First-principles data

HSE12s gives Ba2TaN3 in C2/c a calculated smallest valence-to-conduction band gap at the same k-point of 3.045 eV. GGA-PBEsol gives a (100) surface slab of Co3Ru2 (about 11 Å thick ({211} on the underlying cubic axes), with Fe for the outermost Ru) (remark: doubtful) an E_vac − EF of 4.54 eV. optB88-vdW predicts that a (11-20)-oriented BrF2Rb surface in R-3m (9.1 Å film) has an IP of 6.18 eV. GGA-PBEsol predicts that ScPdZn4 in F-43m has an electronic density of states near the Fermi level (within about 0.4 eV) of 0.667 states/eV per atom. GGA-PBEsol gives BaGe3Ni in Fmm2 an electronic density of states near the Fermi level (within about 0.4 eV) of 0.369 states/eV per atom. N12 gives the point defect P_O in ordered Mg0.75Zn0.25O in P-43m (1 in 16) a M_tot per cell of 1 μB and a max. atomic spin moment ms of 0.312 μB. In the lab, FePd3 (Pm-3m) shows a band gap of 0 eV (a metal, no gap). HSE gives L12 FePd3 a calculated energy gap of 0.00 eV. Measurements on CdSe (hexagonal, P63mc) find an electron affinity of 4.95 eV. HSE gives a (100)-oriented CdSe surface in Pmmn (4.3 Å film) a CBM depth below vacuum of 3.66 eV. r²SCAN predicts that a neutral Bi-on-Ag antisite in Cs4Ag2PBi in Amm2 (32-atom cell, from the pure elements) has an E_f of 0.41 eV. r²SCAN gives ScCoZn in P31m a lattice parameter a of 6.611 angstrom and a cell parameter along the c axis of 3.582 angstrom. r²SCAN+rVV10 predicts that the point defect Ni_Ag (8-fold site) in Ag4CuMg5 in P4/mmm (1 in 16) has an electronic density of states near the Fermi level (within about 0.4 eV) of 0.279 states/eV per atom. HSE06+D3(BJ) predicts that the neutral point defect Va_Te (next to 3 Zr) in Se2Te2TiZr in P3m1 (24-atom cell) has an electronic density of states near the Fermi level (within about 0.4 eV) of 0.355 states/eV per atom. r²SCAN predicts that the point defect S_O (next to 6 Ba) in Ba3NiO4 in R-3c (1 in 16) has a substitution energy of 1.93 eV. PBEsol+D3(BJ) predicts that the point defect As_Te (site 5 of 6) in MgTe6Zn5 in P3m1 (1 in 18) (remark: doubtful: it includes the strain energy of another functional's geometry) has a substitution energy of 1.22 eV. GGA-PBEsol gives a (100)-oriented Cd4PbTe5 surface in Imm2 (6.9 Å film) a CBM depth below vacuum of 3.78 eV. vdW-DF3-opt2 predicts that the neutral point defect W_Mo (next to 12 Al) in Al10Cu2Mo3W in Cmmm (32-atom cell, from the pure elements) (remark: doubtful: it includes the strain energy of another functional's geometry) has an E_f of 0.53 eV. rMS-RPBEl predicts that a (010)-oriented Fe4Mn surface in Fmmm (7.8 Å film) (remark: doubtful) has a net magnetization of 2.12 μB/atom. OFR2 predicts that the neutral point defect Sn_In in InNi3S2Sn in R-3m (28-atom cell, from the pure elements) has an E_f of 0.39 eV. r²SCAN predicts that a (110)-oriented Au4HfPd4 surface in I4/mmm (12.2 Å film) has a surface energy σ of 1.14 J m-2. optPBE-vdW gives the point defect H_C (next to 5 Ti and 1 Zr) in CNTiZr in P4mm (1 in 8) an electronic density of states near the Fermi level (within about 0.4 eV) of 0.347 states/eV per atom. GGA-PBEsol gives a neutral N interstitial in Ca3NTe in Pm-3m (40-atom cell) an electronic density of states near the Fermi level (within about 0.4 eV) of 0.358 states/eV per atom. r²SCAN predicts that HgMgTe4Zn2 in I-42m has a mean atomic volume of 31.4 Å³ per atom. r²SCAN gives the point defect Si_N in H6NO4P in I-42d (1 in 4) a M_tot per cell of 1 μB and a max. atomic spin moment ms of 0.217 μB. HSEsol predicts that a (100)-oriented NiRh4 surface in I4/m (8.8 Å film) has a calculated energy gap of 0.00 eV. EAM (force field) predicts that a (110)-oriented CoCuTi2 surface in Fm-3m (4.2 Å film) has a surface energy σ of 1.66 J m-2. PET-OMat-S+D3(BJ) (machine-learned potential) predicts that a (11-20)-oriented ordered AlP0.75As0.25 surface in P3m1 (7.8 Å film) has a surface energy σ of 0.99 J m-2. optB88-vdW predicts that a nanosheet of α-I3Ru in R-3 (3 layers) has a cleaving energy of 0.32 J m-2. r²SCAN predicts that As3GeLiSi in Cc has a theoretical density of 4.137 g/cm3, a ⟨dNN⟩ of 2.366 angstrom, a lattice parameter a of 6.979 angstrom, a unit cell dimension b of 11.86 angstrom, a cell parameter along the c axis of 6.973 angstrom and a ∠(a, c) of the conventional cell of 112.4 deg. r²SCAN gives the neutral point defect Si_Rh (12-fold site) in Ce4Rh12Si in Im-3m (34-atom cell, from the pure elements) an E_f of -0.99 eV. GGA-PBEsol predicts that the point defect Sn_In (9-fold site) in In3La5O in Fmmm (1 in 12) has a substitution energy of -0.82 eV. r²SCAN gives a (101)-oriented Ru5Si4Ta surface in P4/mmm (5.7 Å film) a ⟨dNN⟩ of 2.422 angstrom, a film thickness measured between the outermost atomic centers of 4.812 angstrom and a minimum nearest-neighbour distance of 2.345 angstrom. OFR2 predicts that the neutral point defect N_i in Sc3Zr in C2/m (32-atom cell) has an electronic density of states near the Fermi level (within about 0.4 eV) of 1.496 states/eV per atom.